Computed values

strontium zirconium oxide Sr$_2$Zr$_7$O$_{16}$ (R$\bar{3}$, #148), (01$\bar{1}$2)-oriented surface, top layer O, then O, O, Zr and Sr
functional: DFT (r2SCAN)
surface relaxation Δz of the outer O atoms (relative to the slab center, outward positive): -0.04 Å